With r2SCAN + spin-orbit coupling, we obtain for electrons in orthorhombic SiP2 in Pbam a S at carrier concentration 1e+18 cm⁻³ and T = 600 K of -650 μV/K, a S at carrier concentration 1e+19 cm⁻³ and T = 600 K of -453 μV/K, a S at carrier concentration 1e+20 cm⁻³ and T = 600 K of -263 μV/K and a S at carrier concentration 1e+21 cm⁻³ and T = 600 K of -104 μV/K.